DFT results

CaCuGa2Pd (I-4m2); PET-OMat-S (machine-learned potential); atomic volume 19.1 Å³/atom